First-principles data

According to PBEsol, trigonal Ca2SF2 (P-3m1) has a formation energy of -3.2 eV/atom.
According to LDA, mercury-site gallium (Ga(Hg)) in tetragonal ordered Hg0.8Zn0.2Se0.2Te0.8 (I-4) (substitution level 1/12) (remark: doubtful: it includes the strain energy of another functional's geometry) has a substitution energy of 0.2 eV.
According to PET-OMAD-S (machine-learned potential), monoclinic CsI2 (C2/m) has a volume of 54 Å³/atom.
At the PBEsol level, tetragonal VPd2Cu (P4/mmm) shows a formation energy of -0.2 eV/atom.
At the HSE06 level, a hexagonal Zr2Se(11-20) slab (P63/mmc) (6.9 Å thick film) shows a density of states within about 0.2 eV of the Fermi level of 0.544 states/eV per atom.
At the PBEsol level, phosphorus-site tin (Sn(P)) in rhombohedral Sr2CaP2O8 (R-3m) (substitution level 1/8) shows a net spin moment of the cell of 1 μB and a largest spin moment on one atom of 0.310 μB.
At the r2SCAN level, Sc2InSi2 (P4/mbm) shows a formation energy of -0.6 eV/atom.
According to OFR2, a 2D form of orthorhombic SnS (Cmc21) (5 ML) has an ionization potential of 4.6 eV. In the lab, SnS (Pnma) shows an ionisation energy of 4.71 eV (single crystal, 300 K, XPS).
According to PBEsol, monoclinic CoNi4 (C2/m) has a density of states within about 0.4 eV of the Fermi level of 1.357 states/eV per atom, a spin polarisation near the Fermi level of -64.43 % and a largest spin moment on one atom of 1.656 μB.
According to HSE06, a rhombohedral CaLa2P(11-20) slab (R-3m) (6.0 Å thick film) (remark: doubtful: it includes the strain energy of another functional's geometry) has a surface energy of 0.8 J/m2.
According to r2SCAN+rVV10, the (001) surface of Sc3As2S (Immm) (11.3 Å film) has a work function of 4.1 eV.
At the PBEsol level, the (10-10) surface of MgCuAs (P63mc) (14.2 Å film) shows a work function of 4.6 eV.
According to r2SCAN, a 2D form of orthorhombic WReSe4 (Pmmn) (2 ML) has a work function of 4.2 eV.
According to PBEsol, monoclinic Ba4SnPbBi5 (Pm) has a volume of 37 Å³/atom.
According to r2SCAN, an orthorhombic V4Pd(1 0 0) slab (Fmmm) (10.7 Å thick film) has a computed band gap of 0.0 eV.
At the HSE06 level, a cubic RhAuCuZn(1 1 0) slab (F-43m) (6.4 Å thick film) (remark: doubtful: it includes the strain energy of another functional's geometry) shows a surface energy of 1.4 J/m2.
At the r2SCAN+rVV10 level, an orthorhombic CrZrTaC3(0 1 0) slab (Imm2) (4.5 Å thick film) shows a density of states within about 0.2 eV of the Fermi level of 0.335 states/eV per atom, a spin polarisation near the Fermi level of 37.88 % and a largest spin moment on one atom of 2.460 μB.
According to PBEsol, monoclinic Na2ScSbS4 (P2/m) has a formation energy of -1.2 eV/atom.
At the r2SCAN level, monoclinic Ru2Co2NiSi10 (C2/m) shows a density of states within about 0.4 eV of the Fermi level of 0.263 states/eV per atom.
According to r2SCAN, monoclinic ZnAs4 (P21/c) has a density of states within about 0.4 eV of the Fermi level of 0.082 states/eV per atom.
At the optPBE-vdW level, inverse perovskite Sr3SnO shows a formation energy of -1.7 eV/atom.
At the TM level, a neutral hafnium-site vacancy (V(Hf)) in tetragonal HfCoSi (P4/nmm) (24-atom simulation cell, with respect to the elemental phases) (remark: doubtful: it includes the strain energy of another functional's geometry) shows a formation energy of 4.7 eV.
According to r2SCAN, P substituting for Al in delafossite CuAlO2 (R-3m) (1 in 16) has a lattice constant a of 2.862 Å, a lattice constant c of 16.99 Å, a mean distance from the doped site to its 6 nearest neighbours of 2.028 Å and a change in volume per atom of 1.522 %.
According to r2SCAN, a rhombohedral PdAu2(10-11) slab (R-3m) (13.5 Å thick film) has a mean distance to the nearest neighbour of 2.777 Å, a distance between the film's outermost nuclei of 12.84 Å and a shortest distance between two atoms of 2.704 Å.
According to PBEsol, the (110) surface of La5SiTe4 (I4/m) (14.2 Å film) has a surface energy of 0.6 J/m2.
At the r2SCAN+D3(BJ)-ATM level, oxygen-site hydrogen (H(O)) (next to 2 Ga and 1 Ta) in wolframite-type GaTaO4 (substitution level 1/16) (remark: doubtful: differences from other cells or methods may come from unequal k-meshes, smearings or other settings) shows a largest spin moment on one atom of 0.294 μB.
At the HSE06+D3(BJ) level, a 2D form of monoclinic NbWS2Te2 (Cm) (layer count 1) shows a density of states within about 0.2 eV of the Fermi level of 0.472 states/eV per atom.
According to r2SCAN+D3(BJ), a 2D form of monoclinic Hf2Zr2SnS10 (C2/m) (2 ML) has a mean distance to the nearest neighbour of 2.536 Å, a height between the outermost atoms of 9.075 Å and a mean spacing of the layers of 5.912 Å.
According to r2SCAN, the (100) surface of TiTa5 (P21/m) (10.7 Å film) has a work function of 3.9 eV.
According to HSE06, tetragonal Sn2Si5Ge7 (I-4m2) has a computed widest gap near the Fermi level of 0.677 eV and a computed gap between filled and empty levels of 0.677 eV.
At the optB88-vdW level, a tetragonal Ru4Ir4Ni(0 0 1) slab (I4/mmm) (7.5 Å thick film) (remark: doubtful: it includes the strain energy of another functional's geometry) shows a surface energy of 3.2 J/m2.
At the r2SCAN level, rhombohedral Fe2Co2Ge (R-3m) shows a volume of 12 Å³/atom.